DFT-PBEsol run on orthorhombic Sr₂La₂O₅ [Cmce] finished: formation energy per atom = -3.1 eV/atom